Calculated properties

| Crystal | Case | Functional | Mean Co-Co bond length between it and the surface before the kick [Å] | net atomic charge from Bader analysis of the Co atom about to be kicked [e] | Mean Bader charge ⟨q_Co⟩ of its bonding partners before the recoil [e] |
|---|---|---|---|---|---|
| clean (0001) surface of cobalt | recoil ejection of Co from the surface, θ_kick = 25° (outward normal = 0°), random open azimuth, outermost Co held to the surface by 9 Co-Co bonds, 0.63 nm² lateral cell, 0 K | r²SCAN | 2.44 | -0.02 | -0.01 |